Relaxed structures from a DFT study of the aqueous oxidation of the Si-H bond of SiH2(OH)-H by H2O2; 3 further explicit waters, multistep oxidation

They can include metastable forms and fragments. Learned potentials proposed many of the starting structures.

The reactants' complex (12 H, 6 O and 1 Si atoms, singlet), relaxed in B3LYP-D4 in a continuum of water:
19
pbc="F F F"
O 0.071 0.903 0.662
Si 0.225 2.176 1.718
H -0.946 2.107 2.621
O -0.263 -1.49 -2.122
O -0.361 -2.698 -1.339
O 1.742 0.208 -1.249
O -2.064 0.109 -0.947
O 0.172 -1.848 1.165
H -0.1 -2.401 -0.421
H 0.23 3.467 0.987
H 1.48 2.059 2.502
H -1.02 -0.933 -1.776
H 0.757 0.761 -0.06
H 1.122 -0.448 -1.651
H 1.907 0.863 -1.945
H -2.725 -0.381 -0.434
H -1.421 0.446 -0.282
H 1.076 -2.031 1.462
H 0.119 -0.868 1.107

The products' complex (12 H, 6 O and 1 Si atoms, singlet), relaxed in B3LYP-D4 in a continuum of water:
19
pbc="F F F"
O 0.288 -0.472 1.689
Si -0.894 0.639 1.993
H -1.41 0.949 -0.205
O -1.326 1.464 0.637
O -1.23 -0.085 -1.602
O -0.459 -2.322 -0.265
O 2.439 0.38 0.389
O 1.282 0.98 -2.008
H -0.176 -1.784 0.51
H -2.019 -0.152 2.542
H -0.448 1.67 2.956
H 1.712 0.536 -2.754
H -1.928 -0.186 -2.266
H -1.059 -0.988 -1.228
H -1.153 -2.907 0.074
H 1.131 -0.143 1.256
H 2.066 0.626 -0.497
H 0.375 0.593 -1.967
H 2.811 1.201 0.747

An intermediate (12 H, 6 O and 1 Si atoms, singlet), relaxed in B3LYP-D4 in a continuum of water:
19
pbc="F F F"
O -0.578 -2.033 1.164
Si -1.311 -0.702 0.194
H -0.475 -0.979 -1.012
O -2.379 0.727 -1.944
O -1.868 0.921 -0.595
O 0.462 2.138 -0.882
O 2.379 0.673 -0.194
O 1.913 -1.2 1.391
H -0.611 -2.904 0.739
H -0.927 0.247 1.282
H -2.689 -1.268 0.133
H 2.731 0.275 -1.009
H -3.342 0.748 -1.807
H -0.454 1.729 -0.781
H 0.45 2.953 -0.356
H 2.14 -0.115 0.482
H 1.544 1.266 -0.457
H 2.039 -0.903 2.306
H 0.974 -1.573 1.346

An intermediate (12 H, 6 O and 1 Si atoms, singlet), relaxed in B3LYP-D4 in a continuum of water:
19
pbc="F F F"
O -0.509 -2.214 1.122
Si -1.365 -0.479 0.207
H -0.653 -1.017 -0.97
O -2.688 1.808 0.086
O -1.947 0.89 -0.762
O 0.404 2.166 -1.486
O 2.38 0.71 -0.207
O 2.087 -1.843 0.726
H 0.489 -2.149 1.025
H -0.628 0.28 1.238
H -2.654 -1.064 0.63
H 3.167 0.817 -0.763
H -3.598 1.701 -0.246
H -0.483 1.797 -1.266
H 0.397 3.066 -1.126
H 2.184 -0.934 0.343
H 1.667 1.213 -0.673
H -0.684 -2.305 2.073
H 2.434 -2.443 0.048
